r2SCAN shifted to the HSE06 gap predicts that lanthanum orthotellurate (P212121) has a RI at 589 nm (along a) of 1.94, an index of refraction along b at a wavelength of 589 nm of 1.93 and a refractive index at 589 nm for light polarized along c of 1.94.